{"compound": "calcium cobalt nickel germanide CaCoNiGe₂", "space_group": "I-4m2, tetragonal", "method": "r²SCAN", "lattice parameter a [angstrom]": 4.025, "c [angstrom]": 10.07, "density [g/cc]": 6.168, "mean nearest-neighbor separation [angstrom]": 2.498, "minimum interatomic distance [angstrom]": 2.337}
{"compound": "barium bismuth oxide Ba₃BiO", "space_group": "R-3m, rhombohedral", "system": "silicon replacing bismuth, 1-in-7 replacement", "method": "r²SCAN", "lattice parameter a [angstrom]": 7.681, "c [angstrom]": 9.416, "avg. dopant–NN distance (12 neighbors) [angstrom]": 3.770, "ΔV_atom/V_atom [%]": -0.724}
{"compound": "ruthenium iron silicide RuFeSi", "space_group": "Cmcm, orthorhombic", "method": "PBEsol", "lattice parameter a [angstrom]": 3.802, "length of lattice vector b [angstrom]": 8.146, "c [angstrom]": 4.648, "density [g/cc]": 8.535, "mean nearest-neighbor separation [angstrom]": 2.387, "minimum interatomic distance [angstrom]": 2.324}
{"compound": "Sr5MgZn2", "space_group": "Fmmm", "system": "La substituting for Sr (9-fold site), 1 in 20", "method": "PBEsol", "lattice parameter a [angstrom]": 12.13, "length of lattice vector b [angstrom]": 12.27, "c [angstrom]": 15.55, "avg. dopant–NN distance (9 neighbors) [angstrom]": 3.585, "ΔV_atom/V_atom [%]": -1.185}
{"compound": "Sn₂Hf₃S₂Se₈", "space_group": "P-3m1, trigonal", "system": "antimony replacing tin, 1-in-6 replacement", "method": "r2SCAN+D3(BJ)", "lattice parameter a [angstrom]": 3.751, "c [angstrom]": 30.81, "avg. dopant–NN distance (6 neighbors) [angstrom]": 2.697, "ΔV_atom/V_atom [%]": 0.323}
{"compound": "Heusler FeCo2Ge", "space_group": "Fm-3m", "system": "Au substituting for Ge, 1 in 8", "method": "r²SCAN", "lattice parameter a [angstrom]": 5.712, "avg. dopant–NN distance (8 neighbors) [angstrom]": 2.573, "ΔV_atom/V_atom [%]": 0.424}
{"compound": "double perovskite TaAlSr₂O₆", "system": "yttrium replacing strontium, 12.5% Y-doped", "method": "r²SCAN", "lattice parameter a [angstrom]": 7.769, "avg. dopant–NN distance (12 neighbors) [angstrom]": 2.681, "ΔV_atom/V_atom [%]": -0.699}
{"compound": "Mg₄Co intermetallic", "space_group": "I4/m, tetragonal", "system": "lithium replacing magnesium, 1-in-20 replacement", "method": "r²SCAN", "lattice parameter a [angstrom]": 7.638, "c [angstrom]": 3.122, "avg. dopant–NN distance (2 neighbors) [angstrom]": 2.656, "ΔV_atom/V_atom [%]": -0.785}
{"compound": "MgCN₂", "space_group": "P6₃/mmc, hexagonal", "system": "boron replacing carbon, 5.56% B-doped", "method": "r²SCAN", "lattice parameter a [angstrom]": 3.259, "c [angstrom]": 9.455, "avg. dopant–NN distance (2 neighbors) [angstrom]": 1.324, "ΔV_atom/V_atom [%]": 0.154}
{"compound": "PtAgO2", "space_group": "C2/m", "system": "Ir substituting for Pt, 1 in 6", "method": "r²SCAN", "lattice parameter a [angstrom]": 10.61, "length of lattice vector b [angstrom]": 3.086, "c [angstrom]": 6.458, "avg. dopant–NN distance (5 neighbors) [angstrom]": 2.046, "ΔV_atom/V_atom [%]": -0.025}
{"compound": "lanthanum thallium bismuth selenide LaTl₂BiSe₄", "space_group": "P2/m, monoclinic", "method": "r²SCAN", "lattice parameter a [angstrom]": 7.520, "length of lattice vector b [angstrom]": 4.349, "c [angstrom]": 8.065}
{"compound": "Nb₅TaAsP₅", "space_group": "P1, triclinic", "system": "tellurium replacing arsenic, 1-in-4 replacement", "method": "r²SCAN", "lattice parameter a [angstrom]": 3.361, "length of lattice vector b [angstrom]": 3.370, "c [angstrom]": 17.48, "avg. dopant–NN distance (6 neighbors) [angstrom]": 2.696, "ΔV_atom/V_atom [%]": 0.930}
{"compound": "Al₄ZnGeN₆", "space_group": "Cm, monoclinic", "method": "r²SCAN", "lattice parameter a [angstrom]": 5.421, "length of lattice vector b [angstrom]": 9.392, "c [angstrom]": 5.064}
{"compound": "magnesium gallium aluminum oxide Mg₂GaAl₃O₈", "space_group": "R3m, rhombohedral", "method": "HSE06", "lattice parameter a [angstrom]": 5.720, "c [angstrom]": 14.15, "density [g/cc]": 4.066, "mean nearest-neighbor separation [angstrom]": 1.887, "mean nearest-neighbour (NN) distance of aluminum for a coordination number of 6 [angstrom]": 1.921}
{"compound": "cadmium gallium oxide CdGa₄O₇", "space_group": "C2/c, monoclinic", "method": "HSE06", "lattice parameter a [angstrom]": 12.97, "length of lattice vector b [angstrom]": 9.107, "c [angstrom]": 5.596}
{"compound": "scandium oxide Sc₄O", "space_group": "Cmce, orthorhombic", "method": "PBEsol", "lattice parameter a [angstrom]": 6.420, "length of lattice vector b [angstrom]": 11.34, "c [angstrom]": 5.119, "density [g/cc]": 3.491, "mean nearest-neighbor separation [angstrom]": 2.213, "minimum interatomic distance [angstrom]": 2.213}